1. MgO4Ru [P2/c]: r2SCAN+rVV10 net spin moment 0.0 μ_B/atom
2. Na4O5Se [P-1]: r²SCAN net spin moment 0.0 μ_B/atom
3. TiTa3B4 [Pmm2]: r²SCAN net spin moment 0.0 μ_B/atom
4. gahnite (zinc aluminate): r2SCANh net spin moment 0.0 μ_B/atom
5. KGeAs [P63mc]: r²SCAN net spin moment 0.0 μ_B/atom
6. Cs4RhO5 [P21/m]: r²SCAN net spin moment 0.1 μ_B/atom
7. CuSi4Ti2 [Cmcm]: r²SCAN net spin moment 0.0 μ_B/atom
8. Al4Ir5Ta [P4/mmm]: r2SCAN+rVV10 net spin moment 0.0 μ_B/atom
9. CaFeMg14O16 [Pmmm]: r2SCAN+U+rVV10 net spin moment 0.0 μ_B/atom
10. rucklidgeite (Bi2PbTe4): r2SCAN+rVV10 net spin moment 0.0 μ_B/atom
11. Co5Os11 [P4/mmm]: r²SCAN (remark: the magnetic order is undecided) net spin moment 0.0 μ_B/atom
12. Al4FePu [Pmma]: r²SCAN net spin moment 0.0 μ_B/atom
13. As8Te3 [R-3m]: r2SCAN+D4 net spin moment 0.0 μ_B/atom
14. niobium tin carbide MAX phase: r²SCAN net spin moment 0.0 μ_B/atom
15. PbIn2S4 [Pnma]: r2SCAN+rVV10 net spin moment 0.0 μ_B/atom
16. Br6Cu3MnO18 [P-1]: r²SCAN (remark: the magnetic order is undecided) net spin moment 0.1 μ_B/atom
17. CdMg3Te16Zn12 [I-4m2]: HSEsol net spin moment 0.0 μ_B/atom
18. Bi7O72V24Y [C2]: r²SCAN net spin moment 0.0 μ_B/atom
19. melilite-type MnO7Si2Sr2: r2SCAN+U+rVV10 net spin moment 0.0 μ_B/atom
20. As4Ni4Pr3 [Immm]: r²SCAN (remark: 4f moments left out) net spin moment 0.0 μ_B/atom
21. G-phase Co16Ge7Hf6: r2SCAN+rVV10 net spin moment 0.0 μ_B/atom
22. I5Nd3Se2 [Pnma]: r2SCAN+rVV10 (remark: 4f moments left out) net spin moment 0.0 μ_B/atom
23. AuBa4Si3 [Pmm2]: r²SCAN net spin moment 0.0 μ_B/atom
24. C2NY6 [C2/m]: r²SCAN net spin moment 0.1 μ_B/atom
25. Fe3Pt [Fm-3m]: r²SCAN net spin moment 2.3 μ_B/atom; vs experimental value: Fe3Pt (Cu3Au (L1_2) type, ordered, Pm-3m): saturation moment per atom 2.2 μB (extrapolated to 0 K, magnetization)
26. CaSrZn2 [Pmc21]: r²SCAN net spin moment 0.0 μ_B/atom
27. FeGd2O7Sb [Imma]: r2SCAN+U (remark: the magnetic order is undecided) net spin moment 0.0 μ_B/atom
28. Hf6InN4 [Cmcm]: r²SCAN net spin moment 0.0 μ_B/atom
29. Pd7Ti3 [Pmmm]: r²SCAN net spin moment 0.0 μ_B/atom
30. LiIn5S8 [F-43m]: r2SCAN+rVV10 net spin moment 0.0 μ_B/atom
31. AsErSeZn [P4/nmm]: r²SCAN (remark: 4f moments left out) net spin moment 0.0 μ_B/atom
32. BaNi3Si2 [C2/m]: r²SCAN net spin moment 0.0 μ_B/atom